With HSE06, we obtain for Ag5CuSn6 (R-3) (remark: doubtful: the cell and its end members may not have kept one structure) an energy of mixing from SnCu and SnAg in the P63/mmc structure of 4.949 meV/atom.